With GGA-PBEsol, we obtain for tetragonal MgScTa in I4mm a lowest optical phonon at the zone centre (negative if imaginary) of 141.8 cm⁻¹, a resistivity from phonons at 300 K (in the basal plane) of 42.74 μΩ cm, a resistivity from phonons at 300 K (along c) of 78.08 μΩ cm, an electron-phonon coupling constant λ of 0.401 and an electrons' mean free path at 300 K of 7.698 nm.